r²SCAN+rVV10 gives a Mo vacancy near the interface of h-BN on monolayer MoS2 (z = 3.1 Å into the ML MoS2 from interface 2, site with 6 S nearest neighbours) (remark: one site in one model; one charge is only metastable; the carrier is trapped on other atoms nearby; not converged with the cell's size; the same calculation in HSE06 missed its lab check) a thermodynamic charge transition level ε(-2/-3) relative to the valence band maximum of monolayer MoS2 of 2.10 eV.
r²SCAN+rVV10 gives an S vacancy near the interface of a-HfO2 on ML MoS2 (z = 1.5 Å into the ML MoS2 from interface 2, site with 3 Mo nearest neighbours) (remark: one site in one model; one charge is only metastable; a broken-symmetry spin state; the same calculation in HSE06 missed its lab check) a thermodynamic charge transition level ε(-1/-2) relative to the valence band maximum of monolayer MoS2 of 1.82 eV.